Calculated properties

When a neutral O interstitial in In6PAs5 [R3] (24-atom cell, from the pure elements) is calculated with HSE06, the E_f is -1.23 eV.